formula, symmetry, case, method, average transverse strain [%]
In3Ga3N4As2, P3m1, +0.75% uniaxial strain along [0001], PBEsol, -0.234